| crystal | symmetry | system | theory | result |
|---|---|---|---|---|
| tetragonal Ca2TiSnO6 | No. 123 | at 3 GPa | PET-OMat-S (machine-learned potential) | mean atomic volume 12.4 Å3/atom |
| WSeTe | - | nanosheet | DFT-HSE06 | calculated energy band gap 1.85 eV |
| monoclinic Ga2Al2SnO8 | No. 12 | uniaxial strain ∥ [001]: +3% | revPBE | total energy per atom referenced to zero strain 6.508 meV atom⁻¹; uniaxial stress (+ tensile, − compressive) 6.070 GPa |
| orthorhombic KThCuS3 | No. 63 | - | SevenNet-0 (machine-learned potential) | mean atomic volume 25.5 Å3/atom |